Computed values

Within DFT-r2SCAN, Sr5Ca2Sn3N2 in Cmmm is found to have a states at the Fermi level of 0.097 per eV per atom.
Within DFT-r2SCAN, the calcium yttrium zinc germanide Ca2YZn4Ge4 in Immm, No. 71 is found to have a states at the Fermi level of 0.30 per eV per atom.
Within DFT-r2SCAN, the Hf-Cu-Sn compound Hf3Cu4Sn2 in P-62m, No. 189 is found to have a states at the Fermi level of 0.35 per eV per atom.
the Nb-Ni-Pt compound Nb2Ni2Pt in P4/mbm, No. 127 was studied in DFT-r2SCAN, where its states at the Fermi level equals 0.70 per eV per atom.
the Sc-Pd-Zn compound Sc2Pd2Zn3 in C2/m, No. 12 was studied in DFT-r2SCAN, where its states at the Fermi level equals 0.53 per eV per atom.
Within r2SCAN+rVV10, the bismuth tin telluride BiSn2Te3 in Immm, No. 71 is found to have a states at the Fermi level of 0.39 per eV per atom.
Within DFT-r2SCAN, the In-Ga-Sn compound InGa2Sn2 in I4/mmm, No. 139 is found to have a states at the Fermi level of 0.34 per eV per atom.
Within r2SCAN+rVV10, the thorium plutonium selenide ThPu2Se3 in C2/m, No. 12 is found to have a states at the Fermi level of 0.62 per eV per atom.
the Mg-Pd-Ga compound Mg3Pd2Ga7 in C2/c, No. 15 was studied in DFT-r2SCAN, where its states at the Fermi level equals 0.26 per eV per atom.
La3NiRh2InSn2 in Amm2, No. 38 was studied in DFT-r2SCAN, where its states at the Fermi level equals 0.70 per eV per atom.
Within DFT-r2SCAN, Ti2WMoC3 in Cm is found to have a states at the Fermi level of 0.34 per eV per atom.
the bismuth titanium oxide Bi3TiO7 in C222_1, No. 20 was studied in DFT-r2SCAN, where its states at the Fermi level equals 0.38 per eV per atom.